Computed values

| compound | system | theory | interatomic distance of the newly created H-Ge bond in the reaction product [Å] | interatomic distance of the newly created O-Ge bond in the reaction product [Å] |
|---|---|---|---|---|
| bare Ge(100), with buckled dimers (p(2×2)) | reaction H2O → OH* + H* (dissociative adsorption), 1.28 nm² cell | r2SCAN+rVV10 | 1.53 | 1.81 |